{"formula": "zinc-blende GaP", "sg": "F-43m", "case": "Tc on Ga's site, charge -1, spin 1/2, about C3v symmetry, nucleus: Tc with 4 P at 2.29 to 2.33 Å, part of the defect and with the most spin", "xc": "r2SCAN on HSE06 geometries", "remark": "transition-metal guests' couplings missed their lab check; the orbital term is left out, and may be large", "isotropic ⁹⁹Tc hyperfine coupling a [MHz]": -125, "⁹⁹Tc dipolar hyperfine constant b (A∥ = a + 2b) [MHz]": 88.8}
{"formula": "α-quartz SiO2", "sg": "P3221, #154", "case": "Tc at the Si position (TcSi), charge -1, spin 2, about C2 symmetry, nucleus: Tc with 4 O at 1.93 to 1.97 Å, part of the defect and with the most spin", "xc": "DD-PBE0 on HSE06 geometries", "remark": "transition-metal guests' couplings missed their lab check; the orbital term is left out, and may be large", "isotropic ⁹⁹Tc hyperfine coupling a [MHz]": -180, "⁹⁹Tc dipolar hyperfine constant b (A∥ = a + 2b) [MHz]": 11.2}